Q: What does RPBE give for P on Ni's site in Ni in Fm-3m?
A: The local moment on the solute is 0.0 μB and the change in the total moment from the defect is -2.2 μB.